Relaxed structures from a DFT study of these cases:
- bulk polar (Pca21) Hf0.5Zr0.5O2; ordered alloy, stress-free
- bulk rock-salt TiN; stress-free
- a shorted capacitor of polar (Pca21) Hf0.5Zr0.5O2 (001) between Ti-ended TiN(111) electrodes; 8 cation planes thick, ordered alloy, rock-salt TiN strained to fit the film, single domain

They can include metastable forms, forms that only their symmetry keeps from distorting, and reference structures, such as a clean host or a free molecule. Many lattices were held, and may come from another functional. Learned potentials proposed many of the starting structures, and made any amorphous part.

A periodic stack of film and electrode (21 Hf, 30 N, 96 O, 6 Sn, 40 Ti and 21 Zr atoms), relaxed in r2SCAN+rVV10 with its third lattice vector free:
214
Lattice="5.2453 0 0 0.0046 15.1053 0 0.6139 -0.9898 30.1375" pbc="T T T"
Hf 5.194 9.892 0.058
Zr 2.574 12.541 0.084
O 3.454 5.874 0.636
O 0.805 1.485 0.698
O 0.821 6.567 0.713
O 3.425 0.783 0.795
O 3.464 10.92 0.789
O 0.827 11.53 0.778
O 4.094 3.449 1.059
O 1.462 3.902 1.062
O 4.105 8.508 1.127
O 1.448 13.943 1.132
O 1.467 8.931 1.238
O 4.126 13.559 1.207
Hf 0.212 2.5 2.445
Zr 2.84 4.868 2.44
Hf 0.243 7.555 2.507
Hf 0.226 12.584 2.521
Zr 2.851 14.929 2.537
Zr 2.85 9.904 2.551
O 4.61 5.844 3.143
O 4.607 0.833 3.223
O 1.96 1.539 3.163
O 1.987 6.568 3.16
O 4.639 10.876 3.221
O 2.003 11.626 3.195
O 3.898 3.487 3.666
O 1.257 3.888 3.667
O 3.928 8.502 3.723
O 1.268 13.962 3.738
O 1.282 8.92 3.762
O 3.924 13.546 3.755
Zr 2.506 2.503 5
Hf 5.129 4.841 4.981
Zr 2.511 7.529 5.038
Hf 5.139 9.879 5.045
Hf 5.132 14.922 5.039
Zr 2.514 12.577 5.058
O 3.368 5.797 5.645
O 3.354 0.776 5.67
O 0.741 1.524 5.697
O 0.726 6.554 5.667
O 3.357 10.835 5.669
O 0.736 11.595 5.711
O 4.082 3.462 6.234
O 1.433 3.889 6.233
O 4.074 8.496 6.264
O 1.432 8.912 6.274
O 4.077 13.541 6.286
O 1.431 13.962 6.281
Hf 0.229 2.518 7.534
Zr 2.853 4.847 7.534
Hf 0.222 7.541 7.54
Zr 2.848 -0.17 7.568
Zr 2.841 9.892 7.559
Hf 0.231 12.594 7.561
O 2.008 6.592 8.144
O 4.634 0.796 8.203
O 2 1.565 8.181
O 4.626 5.819 8.189
O 4.633 10.863 8.192
O 2.004 11.635 8.187
O 3.931 3.467 8.785
O 1.285 3.897 8.787
O 3.926 8.503 8.783
O 1.28 8.924 8.786
O 3.934 13.545 8.813
O 1.291 13.969 8.813
Hf 5.126 9.881 10.05
Hf 5.126 -0.194 10.082
Zr 2.505 2.515 10.08
Hf 5.123 4.83 10.067
Zr 2.504 7.528 10.056
Zr 2.505 12.589 10.094
O 0.698 6.589 10.648
O 3.344 0.758 10.685
O 0.719 1.544 10.708
O 3.338 5.784 10.674
O 3.337 10.822 10.654
O 0.713 11.61 10.715
O 4.063 3.455 11.328
O 1.423 3.902 11.332
O 4.052 8.504 11.299
O 1.407 8.924 11.3
O 4.071 13.529 11.345
O 1.419 13.97 11.342
Hf 5.447 7.533 12.527
Zr 2.823 9.906 12.548
Zr 2.866 -0.161 12.605
Hf 5.491 2.497 12.583
Zr 2.878 4.858 12.614
Hf 5.495 12.582 12.603
O 4.701 5.759 13.121
O 2.013 6.64 13.097
O 2.055 11.675 13.138
O 4.668 0.748 13.192
O 2.035 1.593 13.173
O 4.633 10.827 13.173
O 3.915 8.488 13.835
O 1.267 8.927 13.839
O 3.972 3.409 13.863
O 1.325 3.895 13.879
O 3.975 13.523 13.889
O 1.322 13.996 13.875
Zr 2.421 7.527 15.033
Hf 5.046 9.866 15.047
Hf 5.125 -0.229 15.136
Zr 2.504 2.541 15.143
Hf 5.119 4.729 15.113
Zr 2.505 12.681 15.143
O 3.319 5.753 15.363
O 0.753 11.588 15.499
O 3.309 0.747 15.609
O 0.682 1.553 15.634
O 0.705 6.494 15.716
O 3.376 10.911 15.745
O 3.805 8.505 16.409
O 1.172 8.899 16.418
O 3.997 3.517 16.47
O 1.337 3.831 16.503
O 3.985 13.612 16.506
O 1.358 13.931 16.466
Sn 2.756 4.99 17.474
Sn 5.253 7.465 17.539
Sn 2.633 9.928 17.537
Sn 5.382 12.456 17.493
Sn 2.834 0.239 17.711
Sn 5.454 2.122 17.705
O 2.213 7.988 19.014
O 4.826 9.447 19.004
O 3.053 3.539 19.13
O 0.422 13.969 19.126
O 0.481 4.973 19.197
O 3.094 12.505 19.179
Ti 1.304 0.411 20.147
Ti 3.961 10.961 20.128
Ti 3.918 1.972 20.166
Ti 1.361 6.5 20.16
Ti 3.907 8.048 20.226
Ti 1.273 9.391 20.216
Ti 3.986 13.971 20.226
Ti 1.366 3.517 20.251
Ti 4.031 4.93 20.293
Ti 1.399 12.55 20.271
N 4.836 0.445 21.324
N 2.217 1.942 21.335
N 2.229 10.962 21.331
N 4.815 3.441 21.375
N 2.214 4.989 21.396
N 4.854 6.495 21.372
N 4.83 12.481 21.356
N 2.19 14.043 21.357
N 2.215 7.987 21.496
N 4.842 9.463 21.485
Ti 3.079 0.448 22.518
Ti 0.473 1.936 22.517
Ti 3.113 12.491 22.547
Ti 3.086 3.436 22.575
Ti 0.491 4.979 22.593
Ti 3.089 6.45 22.603
Ti 5.683 7.942 22.603
Ti 3.061 9.526 22.574
Ti 0.472 11.014 22.556
Ti 5.699 14.051 22.556
N 1.334 0.449 23.776
N 3.962 1.935 23.788
N 1.34 3.451 23.808
N 3.964 4.96 23.825
N 1.34 6.462 23.842
N 3.971 7.959 23.822
N 1.355 9.485 23.805
N 3.973 11 23.786
N 1.335 12.515 23.781
N 3.952 14.035 23.777
Ti 4.834 0.437 25.021
Ti 2.197 1.935 25.042
Ti 4.845 9.483 25.035
Ti 2.229 11.016 25.031
Ti 4.815 12.536 25.007
Ti 2.209 14.029 25.006
Ti 4.818 3.447 25.053
Ti 2.216 4.954 25.078
Ti 4.851 6.449 25.109
Ti 2.251 7.966 25.051
N 3.062 0.434 26.224
N 5.731 1.955 26.238
N 3.121 9.497 26.195
N 5.743 11.006 26.182
N 3.077 12.52 26.198
N 5.678 14.044 26.213
N 3.105 3.425 26.285
N 5.69 4.952 26.276
N 3.087 6.454 26.275
N 5.713 7.969 26.268
Ti 4.009 1.89 27.339
Ti 1.357 3.481 27.331
Ti 1.399 9.48 27.294
Ti 4.007 10.992 27.269
Ti 1.33 12.54 27.294
Ti 3.881 14.021 27.343
Ti 1.27 0.433 27.361
Ti 3.963 4.945 27.407
Ti 1.359 6.463 27.426
Ti 3.91 8.005 27.395
O 2.303 11.041 28.449
O 4.922 9.564 28.465
O 4.822 0.305 28.596
O 2.039 13.97 28.613
O 2.045 8.06 28.736
O 4.722 12.557 28.671
Zr 3.161 1.438 30.116
Hf 5.784 3.945 30.134
Zr 3.125 6.537 30.122
Hf 5.705 14.001 30.083

A periodic stack of film and electrode (21 Hf, 30 N, 96 O, 6 Sn, 40 Ti and 21 Zr atoms), relaxed in r2SCAN+rVV10 with its third lattice vector free:
214
Lattice="5.2453 0 0 0.0046 15.1053 0 -2.5627 5.9808 30.0539" pbc="T T T"
O 3.506 1.072 0.727
O 3.534 6.142 0.735
O 0.905 1.359 0.797
O 0.912 6.434 0.797
O 1.548 11.336 0.819
O 4.182 11.293 0.834
O 3.996 3.644 0.972
O 1.367 3.856 0.993
O 4.141 8.744 0.971
O 1.494 13.862 0.955
O 1.503 8.861 1.27
O 4.108 13.765 1.29
Zr 2.907 10.197 2.187
Hf 0.286 12.45 2.153
Hf -0.019 2.567 2.311
Zr 2.595 5.041 2.289
Hf 0.023 7.599 2.347
Zr 2.584 15.113 2.299
O 4.306 6.076 3.248
O 4.286 1.084 3.259
O 1.645 1.53 3.252
O 1.689 6.542 3.264
O 4.418 11.217 3.349
O 1.792 11.494 3.315
O 3.577 3.68 3.564
O 0.938 3.932 3.567
O 3.557 8.765 3.574
O 0.821 13.894 3.558
O 0.848 8.833 3.76
O 3.373 13.949 3.788
Zr 2.306 2.595 4.871
Hf -0.324 4.983 4.873
Zr 2.302 7.687 4.873
Hf -0.313 10.015 4.936
Zr 2.294 12.676 4.922
Hf -0.359 15.009 4.85
O 0.572 1.526 5.75
O 3.217 6.027 5.726
O 0.605 6.543 5.817
O 3.232 11.06 5.794
O 0.607 11.587 5.846
O 3.233 16.124 5.797
O 3.905 3.648 6.15
O 1.262 3.926 6.147
O 3.901 8.657 6.19
O 1.272 8.975 6.239
O 3.9 13.697 6.232
O 1.242 14.027 6.181
Hf -0.047 2.588 7.393
Zr 2.566 5.003 7.381
Hf -0.013 7.655 7.433
Zr 2.593 10.052 7.447
Zr 2.587 15.057 7.422
Hf -0.018 12.694 7.458
O 4.279 6.085 8.313
O 1.659 6.594 8.332
O 4.327 11.095 8.341
O 1.703 11.668 8.318
O 1.669 16.68 8.26
O 4.27 16.151 8.367
O 3.594 3.68 8.69
O 0.96 3.943 8.698
O 3.63 8.706 8.753
O 0.99 8.988 8.772
O 3.62 13.738 8.769
O 0.98 14.041 8.763
Zr 2.308 2.572 9.939
Hf -0.327 4.985 9.919
Zr 2.315 7.647 9.968
Hf -0.326 10.019 9.986
Zr 2.294 12.699 10.002
Hf -0.366 15.046 10
O 0.589 11.614 10.849
O 0.539 16.676 10.778
O 3.24 6.054 10.854
O 0.611 6.542 10.911
O 3.211 11.053 10.851
O 3.213 16.112 10.946
O 3.9 3.665 11.203
O 1.262 3.928 11.258
O 3.939 8.676 11.316
O 1.298 8.962 11.318
O 3.883 13.705 11.328
O 1.245 14.023 11.312
Hf -0.051 2.622 12.452
Zr 2.595 4.975 12.464
Hf 0.03 7.655 12.521
Zr 2.641 10.027 12.535
Hf -0.003 12.668 12.521
Zr 2.578 14.994 12.624
O 1.596 16.677 13.203
O -0.848 11.001 13.391
O 1.737 11.666 13.385
O -0.936 6.094 13.462
O 1.675 6.547 13.488
O -1.077 16.273 13.637
O 3.684 3.674 13.701
O 1.058 3.893 13.807
O 3.724 13.573 13.84
O 0.927 14.05 13.824
O 3.713 8.641 13.871
O 1.1 8.981 13.869
Zr 2.423 17.47 14.881
Hf -0.244 4.93 14.969
Zr 2.341 7.63 15.098
Hf -0.323 9.953 15.066
Zr 2.216 12.809 15.072
Hf -0.609 14.983 15.151
O 3.588 11.289 16.042
O 0.8 16.394 15.973
O 3.776 3.801 16.146
O 1.034 6.204 16.137
O 0.952 11.315 16.085
O 3.662 6.302 16.179
O 0.794 13.787 16.337
O 1.158 3.67 16.369
O 1.055 8.77 16.389
O 3.715 8.814 16.411
O 3.57 16.423 16.453
O 3.542 13.755 16.577
Zr 2.075 15.187 17.18
Hf -0.235 7.416 17.347
Zr 2.401 4.999 17.374
Hf -0.349 12.34 17.386
Hf -0.279 17.736 17.381
Zr 2.353 10.103 17.476
O 0.553 10.684 18.641
O 3.217 11.943 18.683
O 0.631 16.396 18.703
O 3.246 18.059 18.668
O 0.506 13.513 18.876
O 3.107 15.028 18.955
Ti -1.237 4.439 19.972
Ti 1.366 5.99 19.981
Ti -1.28 7.445 20.034
Ti 1.32 9.024 20.013
Ti -1.202 10.473 19.992
Ti 1.509 18.046 19.988
Ti 1.401 11.995 20.065
Ti -1.249 13.514 20.102
Ti 1.336 15.034 20.121
Ti -1.223 16.537 20.057
N 2.266 4.469 21.127
N -0.371 5.971 21.088
N 2.219 7.491 21.083
N -0.396 8.967 21.13
N -0.336 18.044 21.124
N 2.268 10.481 21.157
N -0.358 11.999 21.164
N 2.245 13.514 21.195
N -0.385 15.016 21.207
N 2.269 16.546 21.171
Ti 0.496 4.466 22.285
Ti 3.13 5.962 22.31
Ti 0.519 7.46 22.314
Ti 3.114 8.981 22.306
Ti 0.481 10.495 22.345
Ti 3.148 15.032 22.35
Ti 3.141 11.997 22.364
Ti 0.518 13.506 22.379
Ti 0.499 16.544 22.367
Ti 3.113 18.071 22.358
N 1.376 5.952 23.564
N -1.246 7.46 23.56
N 1.367 8.983 23.558
N -1.254 10.476 23.576
N 1.382 12.001 23.586
N -1.241 13.525 23.604
N 1.384 15.037 23.603
N -1.239 16.549 23.592
N 1.389 18.066 23.574
N -1.23 19.567 23.56
Ti -0.387 5.947 24.813
Ti 2.241 7.49 24.799
Ti -0.396 8.978 24.795
Ti 2.239 10.482 24.794
Ti -0.372 11.979 24.823
Ti 2.241 13.533 24.844
Ti -0.368 15.016 24.841
Ti 2.301 16.496 24.84
Ti -0.319 18.091 24.811
Ti 2.267 19.582 24.802
N 0.506 16.56 25.906
N -2.112 18.049 25.896
N -2.113 5.947 26.008
N 0.512 7.467 25.99
N -2.114 8.988 25.982
N 0.502 10.468 25.991
N -2.109 12 25.999
N 0.517 13.531 26.041
N -2.117 15.049 26.089
N 0.505 19.55 26.052
Ti -1.277 7.41 27.108
Ti 1.435 8.926 27.09
Ti -1.205 10.538 27.106
Ti 1.352 12.042 27.125
Ti 1.353 5.995 27.17
Ti -1.271 13.468 27.175
Ti -1.198 16.63 27.209
Ti 1.411 17.982 27.203
Ti 1.38 15.05 27.288
Ti -1.262 19.534 27.278
O -0.397 6.009 28.201
O 2.285 7.62 28.221
O -0.336 11.858 28.22
O 2.231 13.456 28.217
O 0.537 16.485 28.34
O -2.09 18.103 28.334
Sn -0.117 8.508 29.847
Sn 2.526 10.988 29.858
Sn -0.075 13.61 29.891
Sn -2.337 15.939 29.863
Sn 0.29 18.649 29.865
Sn 2.534 20.987 29.899
